r2SCAN (on a learned potential's structures, which DFT didn't relax again where its forces were small, with any size correction from that potential's own relaxations) gives DyCu2Si2 in I4/mmm, #139 (ion: H, by: interstitial, directions: 1) a migration energy Em of H_i along the easiest route of 0.35 eV.